Computed values

crystal; theory; remark; thermochemical reaction threshold ΔE(0 K) [eV]
gas-phase dissociative ionization e⁻ + InMe(nPr) → InMe⁺ + nPr + 2 e⁻; ωB97M-V//ωB97X-D3(BJ); not checked against measurements; 8.34
the gas-phase dissociative electron attachment e⁻ + IrO(OH) → IrO + OH⁻; CCSD(T)//ωB97X-D3(BJ); "not checked against measurements; some of this molecule's thresholds have a large triples correction; a ground state's spin is unsure"; 3.00
dissociative electron capture by gaseous SiClBr2I to give SiClBrI⁻ and atomic bromine; CCSD(T)//ωB97X-D3(BJ); not checked against measurements; 0.60
gas-phase ion-pair formation e⁻ + SbH2(NHMe) → SbH2⁻ + NHMe⁺ (rearranged) + e⁻; ωB97M-V//ωB97X-D3(BJ); not checked against measurements; 6.90